Computed values

Cs2InCrI6 (space group Fm-3m)
functional: DFT (PBEsol)
remark: not the ground state
atomic volume: 40.6 Å³ per atom